Within HSE06, a neutral Sb vacancy (site 1 of 7) in In6GaSb7 [P1] (28-atom cell, from the pure elements) (remark: doubtful: it includes the strain energy of another functional's geometry) is found to have a defect formation energy of 2.84 eV.

TaCuGe [Pnma] was studied in r2SCAN, where its energy of formation equals -0.21 eV/atom.

As$_{\mathrm{Sn}}$ in TaSn$_{2}$ [P3$_{2}$12] (1 in 18) was studied in HSE06 (remark: doubtful: it includes the strain energy of another functional's geometry), where its substitution energy equals -0.18 eV.

Within v2-sregTM, ordered Zr$_{0.5}$Ti$_{0.5}$N [P4mm] is found to have a density of states within about 0.4 eV of the Fermi level of 0.402 states/eV per atom.

Within r2SCAN, LaY$_{2}$In$_{3}$ [P4/mmm] is found to have a volume of 27.9 Å³/atom.

Within r2SCAN, a thin film exposing the (11$\bar{2}$0) face of Ru$_{2}$Co$_{2}$NiAl$_{5}$ (about 8 Å thick (on the ordered crystal's own axes), with Cu for the outermost Al) is found to have a net moment of 0.35 μB/atom.

Ge$_{\mathrm{Si}}$ (10-fold site) in Ti$_{5}$Si$_{3}$ [I4/mcm] (1 in 12) was studied in HSE06, where its density of states within about 0.4 eV of the Fermi level equals 0.730 states/eV per atom.

Within PBEsol, neutral V$_{\mathrm{Fe}}$ (site 1 of 4) in Ti$_{3}$Fe$_{8}$Al [P3m1] (36-atom cell) is found to have a density of states within about 0.4 eV of the Fermi level of 1.100 states/eV per atom, a spin polarisation near the Fermi level of -3.99 %, a net spin moment of the cell of 20.65 μB and a largest spin moment on one atom of 1.410 μB.

Er on the In site (site 2 of 2) in ordered In0.4Al0.6N [#160] (1/6 substitution) was studied in PBEsol (remark: doubtful), where its calculated widest gap near the Fermi level equals 0.554 eV and its calculated gap between filled and empty levels equals 0.554 eV.

Within r²SCAN+rVV10, Ag$_{\mathrm{Pd}}$ in PdSe$_{2}$O$_{5}$ [C2/c] (1 in 4) is found to have a net spin moment of the cell of 1 μB and a largest spin moment on one atom of 0.453 μB.

CsCuCdSe$_{2}$ [Cmme] was studied in PET-OMAD-S (machine-learned potential), where its energy of formation equals -0.65 eV/atom.

Within r2SCAN, Ti$_{\mathrm{V}}$ in kagome-staircase Ni$_{3}$V$_{2}$O$_{8}$ (1 in 4) is found to have a net spin moment of the cell of 11 μB and a largest spin moment on one atom of 1.625 μB.

Within WC, Al$_{2}$MoO$_{6}$ [P4$_{2}$/mnm] (remark: doubtful: it includes the strain energy of another functional's geometry) is found to have an energy of formation of -2.63 eV/atom.

Fe$_{\mathrm{Si}}$ in sillimanite (Al$_{2}$SiO$_{5}$) (1 in 4) was studied in PBEsol, where its net spin moment of the cell equals 4 μB and its largest spin moment on one atom equals 2.766 μB.

Sc$_{2}$In$_{2}$Al$_{3}$N$_{7}$ [Cm] was studied in TPSS (remark: doubtful), where its hole mass (harmonic mean over directions) equals 1.108 m_e.

LaCu2InGe [P4/nmm] was studied in PBEsol, where its volume equals 19.0 Å³/atom.

Within r2SCAN, a La$_{3}$AuGa$_{2}$(110) slab [P4/mmm] (10.6 Å film) is found to have a work function of 2.81 eV.

a Rh$_{2}$Pt(100) slab [Pnma] (10.8 Å film) was studied in PBEsol, where its calculated band gap equals 0.00 eV.

Neutral Ge$_{\mathrm{Cr}}$ in V$_{6}$CrGe [Pm$\bar{3}$] (32-atom cell) was studied in r2SCAN, where its density of states within about 0.4 eV of the Fermi level equals 0.919 states/eV per atom.

a SrCO$_{3}$(110) slab [Ama2] (10.7 Å film) was studied in HSE06, where its ionization energy equals 6.80 eV.

a SrP$_{2}$(001) slab [P2$_{1}$/c] (5.9 Å film) was studied in vdW-DF3-opt2, where its electron affinity equals 3.39 eV.

Within r2SCAN, Al$_{\mathrm{Ge}}$ in K$_{2}$MnGeF$_{6}$ [R$\bar{3}$] (1 in 4) (remark: doubtful) is found to have a substitution energy of -3.21 eV.

A thin film exposing the (010) face of Hf$_{2}$CuGe (about 8 Å thick (on the ordered crystal's own axes)) was studied in HSE06, where its density of states within about 0.2 eV of the Fermi level equals 0.481 states/eV per atom.

The (110) surface of LaZnSi [I41md] (4.5 Å film) was studied in HSE06, where its calculated band gap equals 0.00 eV.